Computed values

formula, symmetry, case, theory, remark, result
Mg4Sn3SiN8, P3m1, -, PBE, -, lowest zone-center optical phonon frequency (negative if imaginary) 98.28 cm-1
FeCoB2, P21/m, +1.5% uniaxial strain along [001], revPBE, -, magnetic moment per atom 0.27 μB per atom
P2Te3, Pnma, -, PBE+D3(BJ), -, ΔHf 0.16 eV atom⁻¹
GaAl4P5, Imm2, 1.5 GPa, PBEsol, without LO-TO splitting, ω_max(Γ) 456 cm-1
MoCo, P-6m2, on the lattice of MoRu, PBEsol, -, mean distance to the closest neighbouring atom 2.709 Å; mean bond length between the Co site and its 12 nearest neighbours 2.724 Å
MgCdGe2O4, Pm, -, r2SCAN, -, ΔHf -1.55 eV atom⁻¹
GeSSe, P3m1, -, PBE+D3(BJ), without LO-TO splitting, ω_max(Γ) 348 cm-1
ReSSe, -, "sheet, constrained to the WSSe lattice", r2SCAN, doubtful, work function φ 4.30 eV
TiNb3Ru4, P4/mmm, -, SevenNet-0 (machine-learned potential), without LO-TO splitting, ω_max(Γ) 201 cm-1
TaRuIrCo, Pmmm, uniaxial [010] strain of +3.6%, TPSS, -, calculated Eg 0.00 eV
TaNb3S8, P2/m, +1.5% biaxial (001) strain at constant perpendicular cell length, PBEsol, -, mean density of states in a window of roughly ±0.4 eV centred on EF 0.557 states/eV per atom; energy difference ΔE with respect to the unstrained lattice 5.443 meV atom⁻¹; average in-plane stress (σxx + σyy)/2 (tensile > 0) 3.106 GPa
ZrTi3O8, C222, uniaxial [001] strain of +3%, rigid-ion Morse (force field), -, volume 12.2 Å³ per atom
WMoN2, Pmm2, -, LDA, doubtful: it includes the strain energy of another functional's geometry, ΔHf -0.65 eV atom⁻¹
CdZnSc4O8, F-43m, -, SevenNet-l3i5 (machine-learned potential), -, volume 12.8 Å³ per atom
MgZnO2, C2/m, uniaxial [010] strain of +2%, r2SCAN+D3(BJ)-ATM, -, energy difference ΔE with respect to the unstrained lattice 3.149 meV atom⁻¹; uniaxial stress (tension positive) 5.204 GPa
RhPt, R-3m, -, PET-MAD-S 1.6 (machine-learned potential), -, lowest zone-center optical phonon frequency (negative if imaginary) 128.9 cm-1